Formula; Space group; Case; Theory; Net moment [μB per atom]
tetragonal SrCuCrAs2; I-4m2; (100) facet, t_film = 8.0 Å; PBEsol; 0.60
rhombohedral Fe4CoAl2; R-3m; -; HSE06; 1.69
rhombohedral Eu2PBr; R-3m; (10-10) facet, t_film = 6.1 Å; PBEsol; 3.50
Fe5Ag3PtNi; Pmm2; -; GAM; 1.60